First-principles data

crystal & space group & system & theory & remark & result \\
\hline
SiClCH2CHCH2* fragmentation step giving CH2CHCH2* + SiCl* on a NiSi(111) slab with an Ni/Si mixed termination & - & - & harmonic transition-state theory on RPBE//rev-vdW-DF2 & the surface itself rearranges & log10 of the forward rate constant in s⁻¹ at 200 °C 3.9; log10 of the forward rate constant in s⁻¹ at 300 °C 5.7; log10 of the forward rate constant in s⁻¹ at 400 °C 6.9 \\
amorphous indium gallium zinc oxide with an atomic ratio of In:Ga:Zn = 1:3:2 & - & O atom (bonded to 1 In and 2 Ga; 3.71 Å from the defect) at interstitial H (charge -1; as H on metal; nearest metals Zn at 1.6 Å, Ga at 2.2 Å, Zn at 2.7 Å, Ga at 2.9 Å and In at 3.0 Å) & LAK on r2SCAN geometries & such values missed their lab check; a learned potential made the glass; usually not the lowest form at this charge & electric quadrupole coupling constant C_Q of the O-17 nucleus 5.41 MHz \\
Al & Fm-3m & Ti-N pair (Ti on Al's site and interstitial N), 108-site supercell, 3.51 Å apart, sharing 2 host neighbours, N beside 4 Al & r²SCAN & - & minimum N-Al distance 1.83 Å \\
H scission step AlH3(N(CH3)3)* → AlH2(N(CH3)3)* + H* on the Al/Ir termination of IrAl(110) & - & - & optB88-vdW//rev-vdW-DF2 & this method puts whole depositions too far uphill; a bond is so stretched that an adsorbate may be little more than its pieces & reaction energy with each species adsorbed separately -0.15 eV \\
*CH2CNHCH2 → *CH2CNHCH + *H over Rh(111) & - & - & RPBE//rev-vdW-DF2 & - & barrier height from the adsorbed reactant to the transition state 0.65 eV \\
titanium disilicide & Cmcm & Al(Ti) & PBEsol + defect scattering theory & not checked against measurements & Tr(Δρ_0)/(3c) (c → 0) 44.1 μΩ cm per at.% \\
pristine Cu(111) & - & (cyclopentadienyl)tris(dimethylamido)hafnium adsorbed on a full inhibitor layer of 1,3-dimethylimidazol-2-ylidene (bound by IMe → C5H7N2* + ½ H2; 3.4 per nm²), less one molecule per cell,, at a gas pressure of 10 Pa, in a 1.48 nm² simulation cell & transition-state theory on optB88-vdW//r2SCAN+rVV10 & not checked against measurements; with estimated vibrations & log10 θ_mol,eq (fractional, non-reactive) at 250 °C -5.3 \\
the gas-phase ligand exchange MoO2Cl2 + SiH(CH3)3 → MoH(O)2Cl + SiCl(CH3)3 & - & - & ωB97M-V//ωB97X-D3(BJ) & not checked against measurements & singlet TS enthalpy relative to isolated reactants (T = 298 K) 74.5 kJ mol⁻¹ \\
3R-like WSi2N4 homobilayer with the stacking sequence AbBcBbA BcCaCcB & - & anions in capital letters, lowest plane first, gate-doped equally from both sides, carrier distribution at 300 K, atoms not allowed to move & rev-vdW-DF2 & not checked against measurements & fraction of the doped electrons in layer 1 from the bottom at n = 0.3×10¹³ cm⁻² 0.05; fraction of the doped electrons in layer 2 from the bottom at n = 0.3×10¹³ cm⁻² 0.95; fraction of the doped electrons in layer 1 from the bottom at n = 1×10¹³ cm⁻² 0.26; fraction of the doped electrons in layer 2 from the bottom at n = 1×10¹³ cm⁻² 0.74; fraction of the doped electrons in layer 1 from the bottom at n = 3×10¹³ cm⁻² 0.40; fraction of the doped electrons in layer 2 from the bottom at n = 3×10¹³ cm⁻² 0.60 \\
Sr substituting for Hf at the 180° domain wall on (100) in ferroelectric orthorhombic (Pca2_1) HfO2 & - & with the tetragonal pattern reversed and the polar layers in register, charge -2, defect at (0, 0, 0) of the non-polar parent's cell, one defect per 51 Å² of wall & LDA on r2SCAN+rVV10 geometries & not checked against measurements; uncorrected for its images' field, which can attract the wall & defect binding energy at the domain wall, where positive values favour binding 0.322 eV; magnitude of the defect energy difference between the two domains 0.004 eV \\
alpha-cristobalite SiO2 (101) surface carrying 4.9 × 10¹⁴ single silanols/cm² & - & band of the Si-O stretch of OH bonded to Hf and Si (mixed with the motion of the slab's own bonds; one mode per cell) at the reacting site before the step Hf-O-H* + ZrCl4 → Hf-O-ZrCl3* + HCl (earlier: HfCl4 binds at O-H and loses Cl as HCl, then H2O replaces the grafted group's Cl with OH, releasing HCl (three times)), supercell cross-section 1.6 nm² & r2SCAN+rVV10 & not checked against measurements & IR intensity per cell from the dynamic dipole normal to the surface 24 km/mol \\
HfO2/SiO2 on Si(001) (model 2) & - & O atom (bonded to 1 Si at 1.60 Å and 1 Hf at 1.94 Å with an angle of 104°; 0.5 Å into the amorphous SiO2 from the SiO2/HfO2 interface nearest the channel's upper face) in a stack & HSE06 & one small model of the interface & q_O (IAO, ground state) -0.82 e \\
O + Rh system (two neutral atoms in free space) & - & lowest state identified, atoms colliding head-on, vs. initial relative kinetic energy & scalar-relativistic r2SCAN & not checked against measurements & distance of closest approach at 1 eV 1.326 Å; distance of closest approach at 3 eV 1.285 Å; distance of closest approach at 10 eV 1.185 Å; distance of closest approach at 30 eV 1.034 Å; distance of closest approach at 100 eV 0.827 Å; distance of closest approach at 300 eV 0.643 Å \\
O at the Cu/α-Al2O3 coincidence phase boundary, (111) plane of Cu against the Al-terminated (0001) plane of α-Al2O3 & - & substituting on the most compressed Cu site, one solute atom per 0.72 nm², matched at 13:4 surface cells, rotated by 13.9°, Al2O3 strained by -4.2% and -4.2% & r²SCAN & not checked against measurements; an idealized interface, with no sites tried inside the Al2O3; the cell's two interfaces act on each other across the thin layer; the solute relaxes over 1 Å off that site & segregation energy relative to an interstitial site in bulk Cu (negative = favorable segregation) -2.44 eV \\
gaseous Fe(dmbd)⁺ & - & quartet, cation of: (2,3-dimethylbutadiene)iron & ωB97X-D3(BJ) & - & shortest centre–ligand Fe–C bond distance 2.130 Å; center-to-ligand d_max(Fe–C) 2.220 Å \\
Br⁻ + SiF2I⁺ ion-pair channel of gas-phase SiF2BrI under electron impact & - & - & CCSD(T)//ωB97X-D3(BJ) & not checked against measurements & thermochemical threshold at 0 K 8.82 eV \\
single Ag adatom on the adsorbate-free Ti-terminated TiN(111) face & - & unreacted on the surface & r2SCAN+rVV10 & this method missed its lab check; the program warned about an electronic state; the slab's magnetism may be an artefact & atomic binding energy to the surface, referenced to the atom in vacuum (positive if bound) 3.23 eV \\
tantalum monocarbide & Fm-3m & Co(i) diffusion & RPBE on r2SCAN geometries & not checked against measurements & 3D migration barrier 2.38 eV; highest saddle-point energy along the Co diffusion path relative to bulk Co 6.95 eV \\
zinc-blende gallium(III) arsenide & - & C(Ga), charge-neutral, 1 unpaired spin & PBEsol (partly with r2SCAN force constants) + T-matrix and Boltzmann transport & the same calculation in r2SCAN missed its lab check; leaves out scattering by the defect's spin or reorientation; the change in the bonds probably reaches beyond the atoms calculated; from a small supercell, whose images affect the defect strongly & lattice contribution to the thermal conductivity at 300 K with 1 × 10¹⁷ defects per cm³ 35.9 W/mK; lattice thermal conductivity κ_L (300 K, 1e18 defects/cm³) 35.8 W/mK; 300 K lattice thermal conductivity at a defect density of 1E19 cm-3 34.3 W/mK; k_ph (300 K, defect conc. 1e20 cm⁻³) 26.0 W/mK; lattice thermal conductivity at 300 K for a defect concentration of 1 × 10²¹ cm⁻³ 12.3 W/mK \\
third transition state of the Si-Ge cleavage reaction in the aqueous etching of SiGe by H3PO4 (modeled with the Si(GeH3)(OH)2-GeH3 cluster) & - & 3 further explicit waters, etchant at 1 mol/L, associative path; at this point: H transfer & B3LYP-D4/C-PCM & - & Si–Ge distance to the leaving group 4.243 Å; unsigned wavenumber of the imaginary mode 854 1/cm \\
amorphous indium gallium zinc oxide with an atomic ratio of In:Ga:Zn = 2:1:1 & - & O atom (neighbours Ga at 1.84 Å (which has 4 O), Zn at 2.19 Å (4 O), In at 2.26 Å (5 O), In at 2.35 Å (5 O); 2.91 Å from the defect) at an O vacancy (charge 0; the missing O was bonded to 2 In, 1 Ga and 1 Zn; nearest metals Ga at 1.7 Å, In at 2.0 Å, In at 2.2 Å, Zn at 2.2 Å and Zn at 3.1 Å) & r²SCAN & not checked against measurements; a learned potential made the glass; it may ionize in a larger cell; with the core hole its sign may differ & initial-state oxygen 1s core-electron binding energy minus its mean value in the film without defects 0.52 eV; defect-induced initial-state shift in the O 1s binding energy of the same atom 0.37 eV \\
2H-tungsten diselenide & P6_3/mmc & Cu(i) & DD-RSH-CAM & a lower state may be missing; a further charge may be stable; this method missed its lab check & maximum stable charge state, q_max 1 e; lowest stable charge state 0.00 e \\
the reaction SiH2N(C(CH3)(NCH3))(CH3)* → Me-amd* + SiH2* on Sc/Si-terminated ScSi(010) (axes c < a < b) & - & Me-amd: N,N'-dimethylacetamidinate & r2SCAN+rVV10//rev-vdW-DF2 & not checked against measurements; the program warned about an electronic state & reaction energy with each species adsorbed separately -0.97 eV \\
Co & P63/mmc & free-standing 0.56 nm diameter [10-10] nanowire, 10 atoms per repeat & GGA-PBEsol & a lower magnetic state may have been missed & max. site magnetic moment 1.89 μ_B; min. on-site moment μ_min (negative if antiparallel to μ_max) 1.71 μ_B; signed sum of atomic magnetic moments in the 10-atom cell 17.86 μ_B \\
Dy-doped polar orthorhombic HfO2 (Pca2₁) with Dy on 6.25% of cation sites and charge-compensating vacancies on 1.56% of O sites & - & zero stress, single Hf30Dy2O63 SQS cell, homogeneous polarization switching with polar and spacer layers interchanged & GGA-PBEsol & not checked against measurements; another path to the same state is lower & energy barrier for polarization reversal 92.1 meV per formula unit \\
solid Ga(py)Cl3 & - & molecular crystal, space group P21/c, Z = 4 in the primitive cell & rev-vdW-DF2 & this method missed its lab check on differences between like compounds; this functional's sublimation energies depend on the pseudopotentials & vibrationless sublimation energy Δ_subE at 0 K 114.0 kJ mol⁻¹; sublimation enthalpy at 298 K, estimated as the static lattice energy magnitude minus 2RT 109.0 kJ mol⁻¹; negative of the intermolecular contribution to the lattice energy (−U_inter) 122.7 kJ mol⁻¹; energy change on relaxing an isolated molecule from its crystal geometry -8.7 kJ mol⁻¹ \\
amorphous indium gallium zinc oxide with an atomic ratio of In:Ga:Zn = 4:2:3 & - & In atom (bonded to 5 O; 3.58 Å from the defect) at interstitial H (charge -1; as H on metal; nearest metals In at 1.9 Å, In at 1.9 Å, Zn at 3.5 Å, Zn at 3.5 Å and In at 3.6 Å) & LAK on r2SCAN geometries & such values missed their lab check, which had only other elements; a learned potential made the glass; usually not the lowest form at this charge; includes a lasting rearrangement of the glass & indium-115 quadrupolar coupling C_Q 327 MHz \\
amorphous Si2N2O (1.7 NH2/nm², 3.4 OH/nm², 3.4 NH/nm²) & - & MoOCl4 adsorbed, simulation cell cross-section 1.18 nm² & transition-state theory on r2SCAN+rVV10 & not checked against measurements; one patch of a glass that a learned potential made; the slab has a lower form & E_a(molecular desorption, 250 °C) in the Arrhenius rate law 1.02 eV; log10 of the desorption prefactor of the molecularly adsorbed species in s⁻¹ at 250 °C 17.1; log10 of the molecular desorption rate constant in s⁻¹ at 150 °C 4.9; log10 of the molecular desorption rate constant in s⁻¹ at 250 °C 7.3; log10 of the molecular desorption rate constant in s⁻¹ at 350 °C 8.9; log10 of the molecular desorption rate constant in s⁻¹ at 450 °C 10.0 \\
gas-phase reaction NbCl5 + N2H4 → Nb(NH2NH)Cl4 + HCl & - & - & r2SCAN-D4//ωB97X-D3(BJ) & the same calculation in ωB97M-V missed its lab check on activation energies & TS enthalpy at 298 K relative to separated reactants (singlet pathway, step 2 of 2) -37.2 kJ mol⁻¹ \\
dissociative electron ionisation of an isolated InClBr molecule giving neutral InBr, Cl⁺ and 2 outgoing electrons & - & - & r2SCAN-D4//ωB97X-D3(BJ) & not checked against measurements & thermochemical threshold at 0 K 15.13 eV \\
the gas-phase dissociation YOBr⁻ → YBr⁻ + O & - & - & ωB97M-V//ωB97X-D3(BJ) & not checked against measurements & reaction energy for dissociation at 0 K 7.30 eV \\
amorphous InGaZnO4 with a low mass density of 4.75 g cm⁻³ & - & O atom (bonded to 3 In and 1 Zn at 2.04 to 2.20 Å), quenched sample no. 5, free of defects & LAK on r2SCAN geometries & such values missed their lab check; a learned potential made the glass & electric quadrupole coupling constant C_Q of the O-17 nucleus -0.94 MHz \\